Simulation summary

With r2SCAN, we obtain for Fe2P-type Pt2Ge (space group P-62m, No. 189) a density of 16.55 g/cm³, an energy above competing phases of 69 meV/atom, a cohesive energy of 5.42 eV/atom and a states at Fermi level of 0.19 per eV per atom.
Calculations on the (111) L12 MgAg3 surface with r2SCAN yield a surface energy of 0.93 J/m².
Calculations on the (110) orthorhombic Cs3CaH5 surface (space group Immm, No. 71) with r2SCAN+rVV10 yield an ionization energy of 3.35 eV.
Calculations on the (10-10) surface of Si5O(PO4)6 (space group R-3) with r2SCAN+rVV10 (remark: perhaps lowered by a distortion) yield a surface energy of 1.39 J/m².
With r2SCAN, we obtain for tetragonal LiTb2Ni2 (space group P4/mbm, No. 127) (remark: 4f moments left out) a magnetic moment of 0.00 μB per atom.
Calculations on orthorhombic Sc2CoGe6 (space group Cmce, No. 64) with r2SCAN yield a bulk modulus of 105 GPa.
With r2SCAN, we obtain for rhombohedral Ca3Sc4O9 (space group R3, No. 146) a formation energy of -3.57 eV per atom.
Calculations on HfTaMoO6 (space group P21/c) with r2SCAN+U+rVV10 yield a shear modulus of 81 GPa and a Young's modulus of 216 GPa.
With r2SCAN+U, we obtain for triclinic Cr7IrTa8O32 (space group P1, No. 1) a shear modulus of 110 GPa and a Young's modulus of 287 GPa.
Calculations on orthorhombic Mg2ZnTeS2 (space group Cmc21, No. 36) with r2SCAN yield a density of 3.43 g/cm³, an energy above competing phases of 78 meV/atom and a cohesive energy of 3.41 eV/atom.
With vdW-DF-cx, we obtain for orthorhombic GdSI (space group Pmmn, No. 59) a formation energy of -1.84 eV per atom.
Calculations on monoclinic Ca2Nd2FeNb3O14 (space group P2/c, No. 13) with r2SCAN+U (on a learned potential's structures, which DFT didn't relax again where its forces were small, with any size correction from that potential's own relaxations) (remark: here with no correction for the supercell's size) yield a migration barrier for interstitial H in all three directions of 1.1 eV.
With r2SCAN, we obtain for monoclinic Li2CaMgAl2N4 (space group P21, No. 4) a bulk modulus of 110 GPa.
Calculations on monoclinic LiCuAl2S4 (space group P21, No. 4) with r2SCAN yield a theoretical least direct gap of 2.94 eV.
With the study of adsorption in HSE06 (starting from r2SCAN's structures), we obtain for the (0001) surface of Pd4Sb (space group R-3m) an adsorption energy of H by HSE06 of -0.61 eV, an adsorption energy of S by HSE06 of -0.28 eV and an adsorption energy of H less that of S by HSE06 of -0.34 eV.
Calculations on trigonal Si (space group P-3m1, No. 164) with HSE06 yield a theoretical band gap of 0.92 eV. As measured, Si (Fd-3m) has a band gap of 1.11 eV (300 K).
With r2SCAN, we obtain for LiY2SbO6 (space group R3) a magnetic moment of 0.00 μB per atom.
With r2SCAN+rVV10, we obtain for LaHfAsS2 (space group Pnma) a volume of 22.2 Å³ per atom.
Calculations on interstitial hydrogen (H_i) in orthorhombic HfTiO4 (space group Pca21, No. 29) with the study of a defect (r2SCAN, against HSE06's band edges, with one trapped carrier's self-interaction removed) yield a defect's formation energy in mid-gap, under the growth that favours it of 0.18 eV.
With r2SCAN, we obtain for the (0001) rhombohedral LiSrLa3ZnSb2O12 surface (space group R3, No. 146) a surface energy of 0.92 J/m².
With r2SCANh, we obtain for monoclinic Pt31GeS32 (space group Cm, No. 8) a volume of 18.7 Å³ per atom.
Calculations on hexagonal Rb3Ta3W13S32 (space group P-6, No. 174) with the study of doping limits (r2SCAN+rVV10, against HSE06's band edges) yield a n-type doping limit below the conduction-band bottom of 0.99 eV.
Calculations on MgSc8(SH)6Se2S8 (space group C2) with r2SCAN yield a formation energy of -1.51 eV per atom.
Calculations on rhombohedral Sc8In23MoS48 (space group R3, No. 146) with HSE06 yield a theoretical band gap of 1.96 eV.